{"formula": "the transition state of the gas-phase reaction C6H5NH2 + cyclo[OSiH2OSiH2OSiH2OSiH2] → C6H5NHSiH2OSiH2OSiH2OSiH2OH", "case": "singlet path; second reactant: a molecular model of a siloxane ring of four Si; surface modeled: silica", "xc": "ωB97X-D3(BJ)", "H-N distance (breaking bond) [Å]": 1.08, "H-N Mayer bond order (breaking bond)": 0.77, "Si-O distance (breaking bond) [Å]": 2.36, "Si-O Mayer bond order (breaking bond)": 0.25, "H-O distance (forming bond) [Å]": 1.54, "H-O Mayer bond order (forming bond)": 0.19}
{"formula": "the gas-phase reaction Hf(CH3)2Cp2 + cyclo[NHSiH2NHSiH2] → Hf(cyclo[NSiH2NHSiH2])(CH3)2Cp + CpH", "case": "second reactant: a molecular model of a silazane ring of two Si; surface modeled: silicon nitride", "xc": "ωB97X-D3(BJ)", "remark": "a structure keeps a stray imaginary mode", "H-N distance (reacting bond in the second reactant) [Å]": 1.00, "H-N Mayer bond order (reacting bond in the second reactant)": 0.96}
{"formula": "the gas-phase reaction Hf(N(CH3)2)4 + Si(OH)(NH2)3 → Hf(OSi(NH2)3)(N(CH3)2)3 + HN(CH3)2", "case": "second reactant: a molecular model of a silanol on nitride; surface modeled: silicon nitride", "xc": "ωB97X-D3(BJ)", "H-N distance (new bond in the second product) [Å]": 1.01, "H-N Mayer bond order (new bond in the second product)": 0.98}
{"formula": "gas-phase reaction HN(CH3)2 + cyclo[OSiH2OSiH2OSiH2OSiH2] → CH3N(CH3)SiH2OSiH2OSiH2OSiH2OH", "case": "second reactant: a molecular model of a siloxane ring of four Si; surface modeled: silica", "xc": "ωB97X-D3(BJ)", "H-N distance (reacting bond in the first reactant) [Å]": 1.01, "H-N Mayer bond order (reacting bond in the first reactant)": 0.98, "Si-O distance (reacting bond in the second reactant) [Å]": 1.63, "Si-O Mayer bond order (reacting bond in the second reactant)": 1.12, "Hirshfeld charge on the Si at the reaction site in the second reactant [e]": 0.5}
{"formula": "reactant complex of the gas-phase reaction HN(CH3)2 + SiF(OSiH3)3 → HF + Si(OSiH3)3(N(CH3)2)", "case": "singlet; second reactant: a molecular model of a fluoride; surface modeled: silica", "xc": "ωB97X-D3(BJ)", "H-N distance (bond that the reaction breaks) [Å]": 1.02, "H-N Mayer bond order (bond that the reaction breaks)": 0.95, "Si-F distance (bond that the reaction breaks) [Å]": 1.63, "Si-F Mayer bond order (bond that the reaction breaks)": 1.02, "H-F distance (bond that the reaction forms) [Å]": 2.53, "H-F Mayer bond order (bond that the reaction forms)": 0.00}
{"formula": "the reactant complex of the gas-phase addition Ta((CH3)3CN)(N(CH3)2)3 + N2H4 → Ta((CH3)3CNH)(N(CH3)2)3(NH2NH)", "case": "singlet", "xc": "ωB97X-D3(BJ)", "H-N distance (bond that the reaction breaks) [Å]": 1.01, "H-N Mayer bond order (bond that the reaction breaks)": 0.95, "Ta-N distance (bond that the reaction forms) [Å]": 2.43, "Ta-N Mayer bond order (bond that the reaction forms)": 0.34, "H-N distance (bond that the reaction forms) [Å]": 2.84, "H-N Mayer bond order (bond that the reaction forms)": 0.00}
{"formula": "intermediate of the gas-phase reaction C6H5NH2 + SiCl(OSiH3)3 → HCl + Si(OSiH3)3(NHC6H5)", "case": "singlet, whose only reacting bonds are the old H-N and the new Si-N; second reactant: a molecular model of a chloride; surface modeled: silica", "xc": "ωB97X-D3(BJ)", "H-N distance (bond that the reaction breaks) [Å]": 1.10, "H-N Mayer bond order (bond that the reaction breaks)": 0.69, "Si-Cl distance (bond that the reaction breaks) [Å]": 3.30, "Si-Cl Mayer bond order (bond that the reaction breaks)": 0.14, "H-Cl distance (bond that the reaction forms) [Å]": 1.80, "H-Cl Mayer bond order (bond that the reaction forms)": 0.38}
{"formula": "the gas-phase reaction Ru(cyclo[CHCHCHCHN])(EtCp) + Si(OH)4 → Ru(OSi(OH)3)(EtCp) + cyclo[CHCHCHCHNH]", "case": "second reactant: a molecular model of a silanol, in a model with no Si-H; surface modeled: silica", "xc": "ωB97X-D3(BJ)", "H-N distance (new bond in the second product) [Å]": 1.00, "H-N Mayer bond order (new bond in the second product)": 0.99}